Formula; Space group; Theory; Remark; E_mix (ref. LuSeF and LaSeF, both Cmcm) [meV per atom]
LaLu3Se4F4; Imm2; PBEsol; doubtful: the cell and its end members may not have kept one structure; 27.24